Calculations on PtSn2Se4S2 [C2/m] with LAK (remark: doubtful: it includes the strain energy of another functional's geometry) yield an E_mix (ref. Sn2PtS6 and Sn2PtSe6, both C2/m) of 31.60 meV atom⁻¹.

With LAK, we obtain for PtSn2Se5S [Cm] (remark: doubtful: it includes the strain energy of another functional's geometry) an E_mix (ref. Sn2PtS6 and Sn2PtSe6, both C2/m) of 16.94 meV atom⁻¹.